DFT results

NbNaTe2 in No. 194; r2SCAN+rVV10; E$_f$: -0.77 eV per atom